DFT results

[HSE06-D3(BJ)//r2SCAN+rVV10] bare α-quartz SiO2(0001), closed by siloxane bridges, etch step (*O)4Si + HF(g) + NH3(g) → (*O)3SiF + *OH + NH3(g) (HF breaking the Si-O back bond, with NH3 as the proton's relay), lateral cell size: 1.44 nm² (remark: not checked against measurements): co-adsorption energy of both molecules before reaction (negative if bound) = -0.92 eV, reaction energy (from the separated reactants to the separated products, at the best site found) = -1.00 eV
[PBEsol ΔSCF on r2SCAN+rVV10 geometries] Ir(111)-(2×2) with 0.25 ML of O in fcc sites, C atom (in CH3In; bonded to 3 H and In) of reacted InMe3 (split into CH3In (on Ir) and 2 × CH3 (on Ir)), coverage 0.98 × 10¹⁴ cm⁻² (remark: its lab check passed, but had no case like this; other products may be lower): core-level C 1s binding energy (from the Fermi level, calibrated to one measured line) = 283.93 eV
[scalar-relativistic MP2] an isolated pair of neutral Be and Xe atoms, lowest electronic state found, head-on collision, by centre-of-mass energy (remark: not checked against measurements): distance of closest approach (at 1 eV) = 2.411 Å, distance of closest approach (at 3 eV) = 1.930 Å, distance of closest approach (at 10 eV) = 1.520 Å, distance of closest approach (at 30 eV) = 1.200 Å, distance of closest approach (at 100 eV) = 0.858 Å, distance of closest approach (at 300 eV) = 0.605 Å
[PBEsol ΔSCF on r2SCAN+rVV10 geometries] Ru(0001) (clean surface), Cl atom (bonded to H, and to Ru of the surface) of intact adsorbed HCl, coverage 0.99 × 10¹⁴ cm⁻² (remark: at best metastable, as a reacted form is lower): core-level Cl 2p3/2 binding energy (from the Fermi level, calibrated to one measured line) = 200.37 eV
[ωB97M-V without VV10//ωB97X-D3(BJ)] gaseous Ru(iPrCp)2, name: bis(isopropylcyclopentadienyl)ruthenium: dipole moment = 0.29 D, mean static electronic polarizability = 30.0 Å³
[r2SCAN+rVV10] Ruddlesden-Popper Sr4Ti3O10, stress-free, space group Cmce (remark: not checked against measurements; its symmetry isn't settled): effective coordination number of Ti = 6, largest displacement of Ti from its ideal site = 0.05 Å, largest displacement of O from its ideal site = 0.05 Å
[RPBE//rev-vdW-DF2] reaction Mo(EtCp)2* + H* → Mo(EtCp)* + EtCpH* on Mo(110), EtCpH: 1-ethylcyclopentadiene (remark: this method puts whole depositions too far uphill): reaction energy (each species adsorbed separately) = 0.98 eV
[r2SCAN ΔSCF on r2SCAN+rVV10 geometries] gaseous cyclopentadiene (CpH), C atom (bonded to H and 2 C; C-C 1.35 to 1.49 Å; one of 2 alike), isolated gas-phase molecule: core-level C 1s binding energy (from the vacuum level, calibrated to one measured line) = 290.01 eV, core-level C 1s binding-energy shift (relative to C bonded to 4 H in gaseous CH4) = -0.83 eV, initial-state part of the C 1s shift (relative to C bonded to 4 H in gaseous CH4) = 0.50 eV, final-state (screening) part of the C 1s shift (relative to C bonded to 4 H in gaseous CH4) = -1.33 eV
[scalar-relativistic CCSD(T)] isolated system of one neutral boron atom and one neutral zinc atom, CM-frame energies, classical scattering off the repulsive wall of the lowest electronic state found (remark: not checked against measurements): momentum-transfer cross section (at 100 eV) = 1.92 Å², momentum-transfer cross section (at 300 eV) = 1.05 Å², momentum-transfer cross section (at 1000 eV) = 0.472 Å², momentum-transfer cross section (at 3000 eV) = 0.189 Å²
[harmonic transition-state theory on optB88-vdW//rev-vdW-DF2] elementary step Rh(C2H4)(PF3)2* + * → Rh(PF3)2* + C2H4* on Rh(111) (remark: the same calculation in rev-vdW-DF2 missed its lab check on barriers): log10 of the forward rate constant in s⁻¹ (200 °C) = 8.5, log10 of the forward rate constant in s⁻¹ (300 °C) = 9.4, log10 of the forward rate constant in s⁻¹ (400 °C) = 10.0, log10 of the backward rate constant in s⁻¹ (300 °C, per site at unit coverages) = 8.1
[GGA-PBEsol] otherwise hydrogen-saturated 2×1 silicon (001) surface, band of the Ge-Cl stretch of Cl bonded to Ge (one mode per cell) at the reacting site after the step SiH2Cl2(g) → SiH2Cl* + Cl* (at neighbouring atoms of two dimers in one row (bare Ge and bare Ge)), slab model with a cell area of 2.4 nm² (remark: the product may have lower forms): harmonic wavenumber = 375 cm-1
[r2SCAN meta-GGA] amorphous In-Ga-Zn oxide (In:Ga:Zn = 3:1:2), O atom (neighbours Ga at 1.87 Å (which has 4 O), Zn at 1.98 Å (4 O), Zn at 1.99 Å (4 O), In at 2.54 Å (4 O); 3.35 Å from the defect) at an O vacancy (charge 0; the missing O was bonded to 2 In and 1 Ga; nearest metals Ga at 1.5 Å, In at 1.8 Å, In at 2.5 Å, Ga at 3.4 Å and Zn at 3.5 Å) (remark: not checked against measurements; a learned potential made the glass; with the core hole its sign may differ): initial-state O 1s binding-energy shift (relative to its element's mean in the defect-free film) = 0.53 eV, initial-state O 1s binding-energy shift (relative to the same atom without the defect) = -0.43 eV